Simulation summary

compound; system; theory; remark; result
gaseous Bi(SH); name: (sulfanyl)bismuth; binary-encounter-Bethe (BEB) theory on G0W0 levels//ωB97X-D3(BJ); not checked against measurements; "total electron-impact ionization cross section at 50 eV 10.1 Å²; total electron-impact ionization cross section at 70 eV 9.75 Å²; total electron-impact ionization cross section at 100 eV 8.78 Å²; total electron-impact ionization cross section at 200 eV 6.25 Å²; total electron-impact ionization cross section at 500 eV 3.38 Å²; total electron-impact ionization cross section at 1000 eV 1.98 Å²"
argutite (germanium oxide); Au incorporated on the Ge sublattice (AuGe), charge -1, spin 1, about D2h symmetry, nucleus: Ge with 6 O at 1.82 to 1.94 Å, 2.92 Å from the atom with the most spin, mean of 2 alike; PBEsol on HSE06 geometries; -; "quadrupole coupling eQVzz/h of ⁷³Ge -27.8 MHz; net spin on the atom (in its Voronoi cell) 0.001 electrons"
Hf(OH)3-NH2 + H2O reaction (aq, Hf–N cleavage, cluster model of oxidized Hf nitride surface); +3 explicit H2O, pure H2O, hydrolysis; ωB97M-V/C-PCM//B3LYP-D4; "this method missed its lab check; the change with temperature is unreliable; the metal has fewer neighbors than in many solids, so may react far more easily than its film; the metal may hold too few waters; ωB97M-V's barriers on metals are below measured ones"; "log10 of the Eyring rate per bond in s⁻¹ (80 °C, in pure water) 5.4; log10 of the Eyring rate per bond in s⁻¹ (160 °C, in pure water) 6.7"
cubic diamond (carbon); nitrogen-vacancy (NV) center (NC–VC), charge 0, spin 1/2, about Cs symmetry, nucleus: C with 4 C at 1.53 to 1.55 Å, 2.42 Å from the atom with the most spin, mean of 2 alike, the lower in isotropic coupling's size of 2 such; HSE06; may be spin-contaminated; "isotropic ¹³C hyperfine coupling a 33.0 MHz; axial ¹³C hyperfine coupling b (A∥ = a + 2b) 4.88 MHz; net spin on the atom (in its Voronoi cell) 0.038 electrons; net s spin on the atom (in its PAW sphere) 0.005 electrons; net p spin on the atom (in its PAW sphere) 0.024 electrons"
interfacial N dangling bond backed by two Si and one Ga, with H added, in Si3N4 on the polar faces of Al0.25Ga0.75N; Al0.25Ga0.75N(0001) metal face/a-Si3N4 interface 1, 1.3 Å into the Si3N4; r2SCAN; "one site in one model; a lower structure may be missing; not checked against measurements"; "binding energy (positive if bound) relative to a free H atom (Fermi level at mid-gap of Al0.25Ga0.75N) 3.72 eV; binding energy (positive if bound) relative to a free H atom (Fermi level at the CBM of Al0.25Ga0.75N) 2.27 eV"
ZrSSe-over-PtSe2 heterostructure (Se-Zr-S upward) with a top-layer displacement of 7/12 along the long cell diagonal relative to AbC CbA stacking; bottom-up stacking notation with anions in capitals, lattice-matched by strain, the AbC AcB registry lies at 1/3; r2SCAN+rVV10; not checked against measurements; "energy relative to AbC AcB stacking -4.48 meV per unit cell; interlayer spacing between the facing atomic planes 3.151 Å; electrostatic potential step (vacuum above minus below) 21.2 mV"
initially bare GaAs(110), after adsorbing 17.7 O per nm²; 1.35 nm² cell; r2SCAN+rVV10; a rebuilt layer, which a real surface needn't reach; "mean Bader charge (added O bonded to 1 As and 1 Ga, with at least one of those over 0.6 Å above it) -1.26 e; mean O-As bond length (added O bonded to 1 As and 1 Ga, with at least one of those over 0.6 Å above it) 1.739 Å; mean O-Ga bond length (added O bonded to 1 As and 1 Ga, with at least one of those over 0.6 Å above it) 1.855 Å"
V_N–2H complex near the Al2O3/GaN(0001) interface; 0.9 Å inside GaN from interface 2, Al2O3/GaN on the (000-1) N face; HSE06; "one site in one model; the passivant doesn't stay bonded at the defect; the defect moves or rebonds away from this site"; "net spin moment (charge state +4) 1 μB; largest Hirshfeld spin of one atom, on Al (charge state +4) 0.40 μB"
antipolar orthorhombic (Pbca) HfO2 with Y on 9.38% of the cation sites and P on 9.38% of the cation sites; stress-free, one quasi-random Hf26Y3P3O64 cell; r2SCAN+rVV10; -; "effective coordination number of Y 6.6; mean bond length of Y 2.287 Å; effective coordination number of Hf 6.4; mean bond length of Hf 2.118 Å; effective coordination number of P 4.0; mean bond length of P 1.555 Å"
the transition state of the gas-phase abstraction Al(N(CH3)2)3 + CH3 → Al(CH3NCH2)(N(CH3)2)2 + CH4; doublet path; ωB97X-D3(BJ); -; "C-H distance (breaking bond) 1.27 Å; C-H Mayer bond order (breaking bond) 0.61; C-H distance (forming bond) 1.47 Å; C-H Mayer bond order (forming bond) 0.43"
amorphous phase of In-Ga-Zn-O with 1:4:1 cation stoichiometry; "In atom (bonded to 7 O; to 6 O without the defect; 2.78 Å from the defect) at interstitial H (charge +1; as a hydroxyl; nearest metals Zn at 2.4 Å, In at 2.7 Å, In at 2.8 Å, Zn at 2.9 Å and Ga at 3.2 Å)"; r2SCAN; "not checked against measurements; a learned potential made the glass; without the cell's charged background, about 0.2 eV higher per unit of positive charge; with the core hole its sign may differ"; "initial-state In 1s binding-energy shift (relative to its element's mean in the defect-free film) 0.38 eV; initial-state In 1s binding-energy shift (relative to the same atom without the defect) 0.34 eV"
ScF3(100) at its fivefold site; ligand transfer F* + HBr → Br* + HF, which hands Br to a top Sc atom (originally bonded to 5 F), 1.62 nm² slab cell; HSE06-D3(BJ)//r2SCAN+rVV10; "r2SCAN+rVV10 missed its lab check on barriers; a higher saddle may lie on the way; a lower path may exist; the saddle covers only a later part of the step; the saddle may be that of another motion"; "activation barrier (from the start of the path) 0.71 eV; transition-state energy (relative to the separated reactants) -0.27 eV"